With r2SCAN+rVV10, we obtain for KTl2LaBr6 [#14] an electron occupation of the 3p subshell per potassium atom of 6.0, a normalized first moment of the occupied K 3p projected density of states about the VBM of -12.13 eV, an electron occupation of the 6s subshell per thallium atom of 2.0, a normalized first moment of the occupied Tl 6s projected density of states about the VBM of -3.28 eV, an electron occupation of the 6p subshell per thallium atom of 0.8 and an electron occupation of the 5d subshell per lanthanum atom of 1.6.
With r²SCAN, we obtain for Sc2CAs [P63/mmc] a scandium 3d density of states at the Fermi energy per eV per scandium atom of 0.17, a carbon 2p density of states at the Fermi energy per eV per carbon atom of 0.040, an arsenic 4s density of states at the Fermi energy per eV per arsenic atom of 0.007 and an arsenic 4p density of states at the Fermi energy per eV per arsenic atom of 0.56.
Calculations on Zn3Ga3Al [#176] with r²SCAN yield an average volume per atom of 16.1 Å^3/atom.
Calculations on Pb2Cu(BO3)2 [#14] with r²SCAN yield a K/μ of 2.22, a longitudinal wave speed cL of 3.68 km s⁻¹, a transverse wave speed cT of 1.95 km s⁻¹, a mean sound velocity vm of 2.18 km s⁻¹, a Debye temperature (ΘD) of 279 K and a κ_min of 0.78 W/mK.
Calculations on Tm2(CO3)3 [#199] with r2SCAN shifted to the HSE06 gap yield a direct absorption onset at α = 10 μm⁻¹ of 8.14 eV, a direct optical absorption coefficient α at λ = 589 nm of 0.00 per μm and an ideal PCE at 0.5 μm absorber thickness (direct transitions only) of 0.0 %.
Calculations on AgNiSe2 [#166] with r²SCAN yield an average nickel spin moment with its induced spin polarisation included of 0.94 μB.
Calculations on Ho3Os4Si13 [Pm-3n] with r²SCAN yield a DOS at the Fermi level of 0.27 per eV per atom.
With HSE, we obtain for YAuS2 [#62] a theoretical minimum direct energy gap of 3.04 eV, a theoretical Eg^SOC of 2.97 eV and a theoretical direct gap Eg,dir with spin-orbit coupling included of 2.97 eV.